First-principles data

At the LDA (VWN) level, ordered Ta0.5Nb1.5Se (space group P4mm) (biaxial ε∥ = -1.5%, (001) plane) shows a density of states within about 0.2 eV of the Fermi level of 0.731 states/eV per atom.

At the DFT-r2SCAN level, AgLaCuGa2 (space group I-4m2) (lattice parameters set to MgLaCuGa2 values) shows a density of states within about 0.2 eV of the Fermi level of 0.685 states/eV per atom, a Drude plasma energy (mean over directions) of 5.003 eV, a Drude plasma energy (in the basal plane) of 4.817 eV, a Drude plasma energy (along c) of 5.355 eV, a resistivity times mean free path, ρλ (mean over directions) of 12.50 10⁻¹⁶ Ω m² and a resistivity times mean free path, ρλ (in the basal plane) of 13.15 10⁻¹⁶ Ω m².

According to MS-PBEl, Ti2Au2C (space group R-3m) has a density of states within about 0.2 eV of the Fermi level of 0.428 states/eV per atom.

At the BEEF-vdW level, BaScAu2Ga2 (space group P-3m1) shows a density of states within about 0.2 eV of the Fermi level of 0.610 states/eV per atom.